* Ge$_2$Mg$_2$S$_2$SeTe (Cm): B3LYP (remark: doubtful: it includes the strain energy of another functional's geometry) energy of mixing from Ge2Mg2S3Te and Ge2Mg2Se3Te in the Cm structure 12.23 meV/atom